Computed values

rev-vdW-DF2//r2SCAN+rVV10 predicts that the reaction Cl(surface) + 1/2 F2(g) → F(surface) + 1/2 Cl2(g) on Cl-capped Ge(100)-(2×1) dimer surface, one Cl per dimer atom, after F substitution of 0.8 Cl per square nanometre (1.28 nm² slab cell) (remark: r2SCAN+rVV10 missed its lab check on metals) has a mean reaction energy (from zero up to this coverage) of -1.46 eV. r2SCAN+rVV10 predicts that a C atom (bonded to 3 H and C, and to Ti of the surface; one of 2 alike) of intact adsorbed Ti(OiPr)4 on clean C54 TiSi₂(001) surface (adsorbed at a surface density of 0.64 × 10¹⁴ per cm²) (remark: the thin slab distorts; the surface is metastable, as it has a lower form) has a shortest bond length C-H of 1.09 Å, a longest bond length C-H of 1.11 Å, a bond length C-C of 1.54 Å, a bond length C-Ti (to the surface) of 2.73 Å and a height above the adsorbate-free surface's top heavy atom of 2.7 Å. r2SCAN ΔSCF on r2SCAN+rVV10 geometries predicts that an N atom (in C9H24HfN3; bonded to 2 C and Hf; one of 3 alike) of the adsorbed product of the step Hf(NEtMe)4 → Hf(NEtMe)3* + NEtMe* on siloxane-terminated α-quartz SiO₂(0001) surface (adsorbed at a surface density of 0.70 × 10¹⁴ per cm²) (remark: not checked against measurements; the product may have lower forms) has a core-level N 1s binding-energy shift (relative to N bonded to 2 C and Hf in gaseous Hf(NEtMe)4) of 0.26 eV, an initial-state part of the N 1s shift (relative to N bonded to 2 C and Hf in gaseous Hf(NEtMe)4) of 0.79 eV and a final-state (screening) part of the N 1s shift (relative to N bonded to 2 C and Hf in gaseous Hf(NEtMe)4) of -0.53 eV. LC-ωPBE-D3(BJ)/SMD//B3LYP-D4 with no outer waters predicts that the reaction [CrO₂(OH)₂] + C₄H₆O₆ ⇌ [CrO₂(C₄H₅O₆)(OH)] + H₂O in aqueous solution (ligand, in any protonation state: L-tartrate) (remark: not checked against measurements, and ωB97M-V/SMD's mean absolute error on binding constants is 9.3 log units) has a log10 of the equilibrium constant at 25 °C of -1.4. r2SCAN meta-GGA predicts that the recoil ejection of HfBr2 from the surface of rearranged form of bare monoclinic HfO2(001), then modified (O replaced by 2 Br: 2.8 per nm²) (kick along the outward normal to the group HfBr2 as a whole with ligands that it shared with its neighbours, which has 3 Hf-O and 2 Br-Hf bonds to the surface and whose Hf lies 2.47 Å below the highest atom, 1.06 nm² cell at 0 K) has a mean Bader charge of the O bonded to it (before the kick) of -1.26 e. r2SCAN meta-GGA gives a Ga atom (with a share of the trapped electrons; neighbours O at 1.87, 1.89 and 1.94 Å; nearest metal Ga at 2.67 Å; 1.43 Å from the defect) at an O vacancy (charge 0; the missing O was bonded to 2 Ga and 1 Zn; nearest metals Ga at 1.4 Å, Ga at 1.7 Å, Zn at 2.1 Å, Ga at 3.5 Å and Ga at 3.8 Å) in amorphous gallium zinc oxide with an atomic Ga:Zn ratio of 2:1 (remark: not checked against measurements; a learned potential made the glass; with the core hole its sign may differ) an initial-state Ga 1s binding-energy shift (relative to its element's mean in the defect-free film) of 0.16 eV and an initial-state Ga 1s binding-energy shift (relative to the same atom without the defect) of 0.42 eV. r2SCAN with HSE06 band edges predicts that interstitial Mn in zinc-blende GaP in F-43m (remark: a lower state may be missing; less sure for a partly filled d or f shell) has a transition level above valence band (+2/+1) of 1.08 eV, a transition level below conduction band (+2/+1) of 1.18 eV, a transition level above valence band (+1/0) of 1.64 eV and a transition level below conduction band (+1/0) of 0.62 eV. DFT-LDA predicts that vacancy-compensated Y-doped Pca2₁ ZrO₂, Y on 12.5% of cation sites and vacancies on 3.12% of O sites (polar-phase (001) in-plane lattice, ε∥ = 0%, this phase in its lowest-energy epitaxial orientation, single quasirandom Zr₂₈Y₄O₆₂ supercell) (remark: not checked against measurements; a more distorted form of the stress-free polar phase is lower) has an energy relative to the polar Pca21 film of 0.0 meV per formula unit. PBE0-D3(BJ)/SMD//B3LYP-D4 with no outer waters gives the aqueous conversion of [Fe(C6H12NO4)(H2O)2]²⁺ (distorted octahedral, sextet, ligand bound by 2 alcohol OH, 1 amine N and 1 carboxyl O, protonated at coordinated alcohol O ×2) to [Fe(C6H13NO4)(OH)(H2O)3]²⁺ (octahedral, sextet, ligand bound by 1 alcohol OH and 1 carboxyl O, protonated at alcohol O, amine N and coordinated alcohol O) (balanced by liquid water; ligand, in any protonation state: bicinate) (remark: not checked against measurements) a standard Gibbs energy change at 25 °C of 19.1 kJ/mol. B3LYP-D4/C-PCM predicts that the second transition state in the aqueous cleavage of the Si-O bond of Si(CF3)(OH)2-OSiH3 (a cluster model of a low-k film or a silane's monolayer) by HF with H3O⁺ (3 further explicit waters, etchant at 1 mol/L, its parts already together, associative path; at this point: H transfer) has a Si-O distance (bond to the leaving group) of 1.814 Å and a magnitude of the imaginary frequency of 496 cm-1. r2SCAN-D4//ωB97X-D3(BJ) predicts that the gas-phase ion-pair formation e⁻ + MnCp(CO)(N2) → Mn(CO)(N2)⁺ + Cp⁻ + e⁻ (remark: not checked against measurements; a ground state's spin is unsure) has a thermochemical threshold energy at 0 K of 8.65 eV. HISS predicts that arsenic-site oxygen in GaAs (spin state with total moment 0 μB for defect charge +1 and 1 μB for defect charge 0) (remark: one charge is never the lowest (negative U)) has a mass-weighted displacement ΔQ between the charge states (+1/0) of 4.43 amu^½ Å and a largest displacement of an atom between the charge states (+1/0) of 0.49 Å. r2SCAN on r2SCAN+rVV10 geometries gives the reaction Ge-Ge + H2S → Ge-SH + H-Ge of one molecule with one Ge-Ge bond in amorphous phase of GeSe (d(Ge–Ge) = 2.6 Å for a single typical bond, attacked Ge: 3 Se, 1 Ge, leaving Ge: 2 Se, 1 Ge, at 94/103° to the bond) (remark: the same calculation in r2SCAN+rVV10 missed its lab check on reaction energies; a learned potential made the glass; the attacked bond doesn't fully break) a reaction energy (from the free gas and the empty glass, negative if favourable) of 1.76 eV. r2SCAN meta-GGA predicts that an In atom (bonded to 5 O; to 6 O without the defect; 2.35 Å from the defect) at an O vacancy (charge +2; the missing O was bonded to 3 In; nearest metals In at 2.3 Å, In at 2.4 Å, In at 2.5 Å, Zn at 3.2 Å and In at 3.4 Å) in amorphous In-Ga-Zn oxide (In:Ga:Zn = 2:1:2) (remark: not checked against measurements; a learned potential made the glass; includes a lasting rearrangement of the glass; without the cell's charged background, about 0.2 eV higher per unit of positive charge; with the core hole its sign may differ) has an initial-state In 1s binding-energy shift (relative to its element's mean in the defect-free film) of 0.58 eV and an initial-state In 1s binding-energy shift (relative to the same atom without the defect) of 0.30 eV. r2SCAN meta-GGA predicts that an additional Ar atom in a-Ru₅₀Ta₅₀ (averaged over cells, highest saddle of the easiest percolating path) (remark: a learned potential made the glass) has a distance from Ar to the nearest host atom of 2.39 Å and a coordination number of Ar of 5.3. rev-vdW-DF2 gives H_Si in TiSi(210) (Si/Ti-terminated, site depth 3.4 Å) (axes b < c < a, H sits at the side of the vacancy, whose formation is included) a height of H above the clean surface's top atoms of -2.87 Å, a displacement of H from the lattice site of 1.01 Å, a distance from H to the nearest Ti of 1.87 Å, a Bader charge of H of -0.62 e and a largest displacement of a host atom of 0.28 Å. DFT-LDA predicts that perovskite-phase BaZrO₃ with 2 neodymium substituted for barium and 1 barium vacancy for every 8 formula units (lowest-energy configuration found, zero stress, Pmm2, pseudocubic axes a ≤ b ≤ c, single domain at 0 K, clamped strain) (remark: the same calculation in r2SCAN+rVV10 missed its lab check; the cell is polar, so this may be a frozen ferroelectric's response) has a mean static permittivity of 34.4, a static permittivity along a of 31.1, a static permittivity along b of 31.6 and a static permittivity along c of 40.5. ωB97X-D3(BJ) predicts that gaseous W(CO)4(thf) (name: tetracarbonyl(tetrahydrofuran)tungsten) has a largest C-W-O angle of 137 degrees. LAK ΔSCF on r2SCAN geometries gives a Ga atom (neighbours O at 1.95, 1.97, 1.98 and 2.12 Å; H at 1.59 Å; nearest metal Ga at 3.02 Å; 1.59 Å from the defect) at an O vacancy holding two H (charge 0; as two H on metals; the missing O was bonded to 3 Ga; nearest metals Ga at 1.9 Å, Ga at 2.3 Å, Ga at 2.4 Å, Ga at 2.9 Å and Ga at 3.0 Å) in amorphous indium gallium oxide with an atomic In:Ga ratio of 1:2 (remark: not checked against measurements; a learned potential made the glass) a core-level Ga 2p binding-energy shift (relative to its element's mean in the defect-free film) of -0.08 eV. r2SCAN meta-GGA predicts that the Ti-for-Ni substitution at the coincidence-type interphase boundary between (110)-oriented NiAl and (0001)-oriented Ru (on the most compressed Ni site, 1 solute/0.93 nm², 8:15 surface cells, twisted by 30°, Ru strained by -0.2% and -2.2% in plane) (remark: not checked against measurements; an idealized interface, with no sites tried inside the Ru) has a segregation energy from a substitutional site in bulk NiAl (negative if bound) of -0.20 eV. TASK on r2SCAN geometries predicts that bulk GaSb (F-43m) in which 1.56% of the gallium sites are occupied by magnesium (impurity density 2.7×10²⁰ cm⁻³) (neutral dopant repeated periodically, cell clamped at the dopant-free r2SCAN+rVV10 lattice, SO coupling ignored) (remark: not checked against measurements) has a calculated band gap of the undoped host of 0.906 eV. PBEsol + Kubo-Greenwood predicts that randomly placed interstitial N atoms in CoSi in P213 (12.0 per 100 lattice sites, begun with parallel moments, atoms at rest, averaged over directions, two spin channels in parallel) (remark: not checked against measurements; spin mixing could raise it; unreliable and perhaps mostly an artifact, as the method gives even the perfect crystal a sizable resistivity; the host has few or slow carriers, so it may be off severalfold; not fully relaxed) has a residual resistivity of 342 μΩ cm and a residual resistivity per defect concentration of 29 μΩ cm per % of sites. HSE06 on r2SCAN geometries gives 4H-SiC:V (P63mc, [V] = 1.3×10²¹ cm⁻³, 2.78% of C sites) (q = 0 dopants repeated periodically, hexagonal site bonded to 4 Si, r2SCAN lattice constants of the undoped host, Cₛ site symmetry, spin-orbit omitted) (remark: not checked against measurements; another form is close in energy, and other methods may prefer it; one dopant per cell can't show mixed charge states) a number of free carriers per dopant in the host's bands of 0.00. r2SCAN with semicore states predicts that an O atom (bonded to 3 In at 2.07 to 2.12 Å) (the higher in coupling of 2 such) in amorphous In-Ga-Zn oxide (In:Ga:Zn = 10:1:1) (defect-free, quenched sample 6) (remark: such values missed their lab check; a learned potential made the glass) has a quadrupole coupling C_Q of ¹⁷O of 2.44 MHz. r2SCAN+rVV10 predicts that zinc and zirconium co-doped Al₀.₇₅Sc₀.₂₅N, rocksalt phase, at 4.17% and 4.17% of the cation sites, respectively (cell and ions relaxed to zero stress, single Al₃₂Sc₁₂Zr₂Zn₂N₄₈ SQS cell) has a volume per cation site of 18.67 Å³. r2SCAN with a full core hole predicts that a random O atom in amorphous Ga-Zn oxide (Ga:Zn = 5:1) (defect-free) (remark: such values missed their lab check; a learned potential made the glass) has a centroid of the O K-edge absorption (over 528 to 548 eV, with 1 eV broadening, calibrated to ZnO's measured peak, mean over the 26 sites where it's bonded to 3 Ga) of 538.91 eV and a centroid of the O K-edge absorption (over 528 to 548 eV, with 1 eV broadening, calibrated to ZnO's measured peak, mean over the 6 sites where it's bonded to 3 Ga and 1 Zn) of 538.99 eV. ωB97M-V/SMD//B3LYP-D4 with no outer waters gives the aqueous conversion of [Bi(H3SiO4)2(H2O)3]⁺ (roughly square pyramidal, singlet, ligand bound by 2 O, protonated at O ×6) to [Bi(H3SiO4)2(H2O)4]⁺ (octahedral, singlet, ligand bound by 2 O, protonated at O ×6) (balanced by liquid water; ligand, in any protonation state: silicate) (remark: not checked against measurements) a standard Gibbs energy change at 25 °C of 14.7 kJ/mol. PBEsol on r2SCAN geometries predicts that Re in solid solution in TiB₂ in P6/mmm (chemical potentials bounded by the elemental phases or spontaneous vacancy formation, competing compounds not considered) (remark: not checked against measurements; may not be converged with the cell's size; this route is in doubt) has an equilibrium activation energy of diffusion as an interstitial, from its most stable site (Ti-rich) of 10.52 eV and an equilibrium activation energy of diffusion as an interstitial, from its most stable site (B-rich) of 13.91 eV. r2SCAN meta-GGA gives NiSi₂ in Fm-3m (CaF2-type, under uniaxial tensile stress along [110]) a true tensile stress (at 1% tensile strain) of 1.63 GPa, a true tensile stress (at 2.5% tensile strain) of 3.67 GPa, a true tensile stress (at 5% tensile strain) of 6.66 GPa, a true tensile stress (at 7.5% tensile strain) of 9.55 GPa, a true tensile stress (at 10% tensile strain) of 13.0 GPa and a true tensile stress (at 12.5% tensile strain) of 16.2 GPa. rev-vdW-DF2 gives cyclo[CH2CH2CH2CH2CH2CH2CHCH] adsorbed on Al/Cu-terminated θ-CuAl2(101) a zero-point energy change on adsorption of 0.01 eV, a net Bader charge on the adsorbate of -0.06 e, a work function change on adsorption (one adsorbate per 1.41 nm²) of -0.69 eV and a highest harmonic wavenumber of the adsorbate of 3030 cm-1. TASK gives oxygen vacancy near the a-HfO₂/a-SiO₂ interface (5.5 Å from interface 1 on the amorphous HfO₂ side) (remark: one site in one model; shallow levels aren't counted; a lower structure may be missing) a stable charge with the Fermi level at the VBM of amorphous HfO2 of 2 e and a stable charge with the Fermi level at the CBM of amorphous HfO2 of 0.00 e. r2SCAN+rVV10 predicts that a wurtzite Al₀.₆₇Sc₀.₃₃N(0001) capacitor with short-circuited Pt(111) electrodes (8 cation planes thick, ordered alloy with zigzag chains of the rarer cation, fcc Pt strained to fit the film, abrupt single-domain model, polarized from bottom to top, with one added N atom in the layer of cation plane 2 from the bottom, one per 55 Å², neutral cell, planes counted from the interface that the polarization points away from) (remark: not checked against measurements) has a defect-induced band shift relative to the Fermi level in cation plane 1 of 0.14 eV, a defect-induced band shift relative to the Fermi level in cation plane 2 of 0.04 eV, a defect-induced band shift relative to the Fermi level in cation plane 3 of 0.20 eV, a defect-induced band shift relative to the Fermi level in cation plane 4 of 0.20 eV, a defect-induced band shift relative to the Fermi level in cation plane 5 of 0.15 eV and a defect-induced band shift relative to the Fermi level in cation plane 6 of 0.08 eV.